{"formula": "NiAlCrGeO₆", "sg": "R3, No. 146", "xc": "r²SCAN+U", "largest site-resolved magnetic moment [μB]": 2.41, "μ_0M_s [T]": 0.13, "energy change from FM to the most stable non-FM ordering [meV per magnetic atom]": -50.5}
{"formula": "lanthanum iridium oxide LaIrO₃", "sg": "Pnma, No. 62", "case": "(210) slab", "xc": "r2SCAN meta-GGA", "surface energy [J m⁻²]": 1.45}